Calculated properties

- CdZn3Se4 [Amm2, no. 38], substitutional tellurium on the selenium site (next to 2 Cd and 2 Zn), 1 out of 16: MACE-MPA-0 (machine-learned potential) substitutional energy 0.76 eV